Calculated properties

We ran r2SCAN with spin–orbit coupling on monoclinic HfTl2Br4F2 [C2/m, no. 12] and found that its magnitude of the valence-band spin splitting is 0.00 meV, its linear-in-k valence-band spin-splitting parameter is 0.00 eV Å, its CB spin splitting is 0.00 meV and its conduction-band spin-splitting coefficient α is 0.00 eV Å.
We ran r2SCAN with spin–orbit coupling on monoclinic potassium gallium oxide K3GaO3 [C2/m, no. 12] and found that its magnitude of the valence-band spin splitting is 0.00 meV, its linear-in-k valence-band spin-splitting parameter is 0.00 eV Å, its CB spin splitting is 0.00 meV and its conduction-band spin-splitting coefficient α is 0.00 eV Å.
We ran r2SCAN with spin–orbit coupling on La2Pt2O7 [Fd-3m] and found that its magnitude of the valence-band spin splitting is 0.00 meV, its linear-in-k valence-band spin-splitting parameter is 0.00 eV Å, its CB spin splitting is 0.00 meV and its conduction-band spin-splitting coefficient α is 0.00 eV Å.
When monoclinic C3H6ClNO [P21/c, no. 14] is calculated with r2SCAN with spin–orbit coupling, the magnitude of the valence-band spin splitting is 0.00 meV, the linear-in-k valence-band spin-splitting parameter is 0.00 eV Å, the CB spin splitting is 0.00 meV and the conduction-band spin-splitting coefficient α is 0.00 eV Å.
When rhombohedral cesium silver yttrium bromide CsAg2YBr6 [R3, no. 146] is calculated with r2SCAN with spin–orbit coupling, the magnitude of the valence-band spin splitting is 41 meV and the CB spin splitting is 0.00 meV.
We ran r2SCAN with spin–orbit coupling on ferroelectric LiNbO3 [R3c] and found that its magnitude of the valence-band spin splitting is 2 meV and its CB spin splitting is 57 meV.
We ran r2SCAN with spin–orbit coupling on orthorhombic C5H9NO2 [P212121, no. 19] and found that its magnitude of the valence-band spin splitting is 0.00 meV and its CB spin splitting is 0.00 meV.
We ran r2SCAN with spin–orbit coupling on rhombohedral K2RbSbF6 [R3, no. 146] and found that its magnitude of the valence-band spin splitting is 1 meV and its CB spin splitting is 0.00 meV.
We ran r2SCAN with spin–orbit coupling on rhombohedral RbBiSe2O8 [R-3, no. 148] and found that its magnitude of the valence-band spin splitting is 0.00 meV, its linear-in-k valence-band spin-splitting parameter is 0.00 eV Å, its CB spin splitting is 0.00 meV and its conduction-band spin-splitting coefficient α is 0.00 eV Å.
When Ca2H3Cl [P-3m1] is calculated with r2SCAN with spin–orbit coupling, the magnitude of the valence-band spin splitting is 0.00 meV, the linear-in-k valence-band spin-splitting parameter is 0.00 eV Å, the CB spin splitting is 0.00 meV and the conduction-band spin-splitting coefficient α is 0.00 eV Å.
We ran r2SCAN with spin–orbit coupling on tetragonal zinc indium telluride [I-42m, no. 121] and found that its magnitude of the valence-band spin splitting is 0.00 meV, its linear-in-k valence-band spin-splitting parameter is 0.14 eV Å, its CB spin splitting is 0.00 meV and its conduction-band spin-splitting coefficient α is 0.22 eV Å.
We ran r2SCAN with spin–orbit coupling on rhombohedral Ba2KIO6 [R-3, no. 148] and found that its magnitude of the valence-band spin splitting is 0.00 meV, its linear-in-k valence-band spin-splitting parameter is 0.00 eV Å, its CB spin splitting is 0.00 meV and its conduction-band spin-splitting coefficient α is 0.00 eV Å.
When orthorhombic Al2Cs2As2O7 [Imm2, no. 44] is calculated with r2SCAN with spin–orbit coupling, the magnitude of the valence-band spin splitting is 0.00 meV and the CB spin splitting is 0.00 meV.
We ran r2SCAN with spin–orbit coupling on trigonal TiBaTeO6 [P312, no. 149] and found that its magnitude of the valence-band spin splitting is 5 meV, its linear-in-k valence-band spin-splitting parameter is 0.09 eV Å and its CB spin splitting is 0.00 meV.
We ran r2SCAN with spin–orbit coupling on hexagonal sodium silver arsenide Na5AgAs2 [P63/mmc, no. 194] and found that its magnitude of the valence-band spin splitting is 0.00 meV, its linear-in-k valence-band spin-splitting parameter is 0.00 eV Å, its CB spin splitting is 0.00 meV and its conduction-band spin-splitting coefficient α is 0.00 eV Å.
We ran r2SCAN with spin–orbit coupling on Ca2TeO5 [C2/c] and found that its magnitude of the valence-band spin splitting is 0.00 meV, its linear-in-k valence-band spin-splitting parameter is 0.00 eV Å, its CB spin splitting is 0.00 meV and its conduction-band spin-splitting coefficient α is 0.00 eV Å.
When RbK2NpO5 [Immm] is calculated with r2SCAN with spin–orbit coupling, the magnitude of the valence-band spin splitting is 0.00 meV, the linear-in-k valence-band spin-splitting parameter is 0.00 eV Å, the CB spin splitting is 0.00 meV and the conduction-band spin-splitting coefficient α is 0.00 eV Å.
When HP-potassium triborate is calculated with r2SCAN with spin–orbit coupling, the magnitude of the valence-band spin splitting is 0.00 meV, the linear-in-k valence-band spin-splitting parameter is 0.00 eV Å, the CB spin splitting is 0.00 meV and the conduction-band spin-splitting coefficient α is 0.00 eV Å.
We ran r2SCAN with spin–orbit coupling on orthorhombic C5H3Br2N [Pnma, no. 62] and found that its magnitude of the valence-band spin splitting is 0.00 meV, its linear-in-k valence-band spin-splitting parameter is 0.00 eV Å, its CB spin splitting is 0.00 meV and its conduction-band spin-splitting coefficient α is 0.00 eV Å.
When orthorhombic sodium strontium chloride Na4SrCl6 [Cmcm, no. 63] is calculated with r2SCAN with spin–orbit coupling, the magnitude of the valence-band spin splitting is 0.00 meV, the linear-in-k valence-band spin-splitting parameter is 0.00 eV Å, the CB spin splitting is 0.00 meV and the conduction-band spin-splitting coefficient α is 0.00 eV Å.
When orthorhombic francium platinum phosphide Fr2PtP2 [Cmcm, no. 63] is calculated with r2SCAN with spin–orbit coupling, the magnitude of the valence-band spin splitting is 0.00 meV, the linear-in-k valence-band spin-splitting parameter is 0.00 eV Å, the CB spin splitting is 0.00 meV and the conduction-band spin-splitting coefficient α is 0.00 eV Å.
When monoclinic C14H10O8 [C2/c, no. 15] is calculated with r2SCAN with spin–orbit coupling, the magnitude of the valence-band spin splitting is 0.00 meV, the linear-in-k valence-band spin-splitting parameter is 0.00 eV Å, the CB spin splitting is 0.00 meV and the conduction-band spin-splitting coefficient α is 0.00 eV Å.
We ran r2SCAN with spin–orbit coupling on Li3TaO4 [P2/c] and found that its magnitude of the valence-band spin splitting is 0.00 meV, its linear-in-k valence-band spin-splitting parameter is 0.00 eV Å, its CB spin splitting is 0.00 meV and its conduction-band spin-splitting coefficient α is 0.00 eV Å.
We ran r2SCAN with spin–orbit coupling on hexagonal Al5C3N [P63/mmc, no. 194] and found that its magnitude of the valence-band spin splitting is 0.00 meV, its linear-in-k valence-band spin-splitting parameter is 0.00 eV Å, its CB spin splitting is 0.00 meV and its conduction-band spin-splitting coefficient α is 0.00 eV Å.
When monoclinic thallium lanthanum bismuth selenide Tl2LaBiSe4 [P2/m, no. 10] is calculated with r2SCAN with spin–orbit coupling, the magnitude of the valence-band spin splitting is 0.00 meV, the linear-in-k valence-band spin-splitting parameter is 0.00 eV Å, the CB spin splitting is 0.00 meV and the conduction-band spin-splitting coefficient α is 0.00 eV Å.
We ran r2SCAN with spin–orbit coupling on monoclinic potassium lithium mercury selenide KLiHgSe2 [C2/m, no. 12] and found that its magnitude of the valence-band spin splitting is 0.00 meV, its linear-in-k valence-band spin-splitting parameter is 0.00 eV Å, its CB spin splitting is 0.00 meV and its conduction-band spin-splitting coefficient α is 0.00 eV Å.
When monoclinic strontium yttrium uranium nitride Sr3Y2UN6 [C2/m, no. 12] is calculated with r2SCAN with spin–orbit coupling, the magnitude of the valence-band spin splitting is 0.00 meV, the linear-in-k valence-band spin-splitting parameter is 0.00 eV Å, the CB spin splitting is 0.00 meV and the conduction-band spin-splitting coefficient α is 0.00 eV Å.
We ran r2SCAN with spin–orbit coupling on orthorhombic lead hafnate [Pbam, no. 55] and found that its magnitude of the valence-band spin splitting is 0.00 meV, its linear-in-k valence-band spin-splitting parameter is 0.00 eV Å, its CB spin splitting is 0.00 meV and its conduction-band spin-splitting coefficient α is 0.00 eV Å.
When monoclinic potassium lead cerium sulfide K2PbCeS4 [P2/m, no. 10] is calculated with r2SCAN with spin–orbit coupling, the magnitude of the valence-band spin splitting is 0.00 meV, the linear-in-k valence-band spin-splitting parameter is 0.00 eV Å, the CB spin splitting is 0.00 meV and the conduction-band spin-splitting coefficient α is 0.00 eV Å.
When CaHf7O15 [P1] is calculated with r2SCAN with spin–orbit coupling, the magnitude of the valence-band spin splitting is 0.00 meV, the CB spin splitting is 20 meV and the conduction-band spin-splitting coefficient α is 0.12 eV Å.
When monoclinic thallium calcium magnesium chloride Tl2CaMgCl6 [C2/m, no. 12] is calculated with r2SCAN with spin–orbit coupling, the magnitude of the valence-band spin splitting is 0.00 meV, the linear-in-k valence-band spin-splitting parameter is 0.00 eV Å, the CB spin splitting is 0.00 meV and the conduction-band spin-splitting coefficient α is 0.00 eV Å.
When rhombohedral potassium lithium lanthanum bromide KLi2LaBr6 [R3, no. 146] is calculated with r2SCAN with spin–orbit coupling, the magnitude of the valence-band spin splitting is 10 meV, the linear-in-k valence-band spin-splitting parameter is 0.13 eV Å and the CB spin splitting is 9 meV.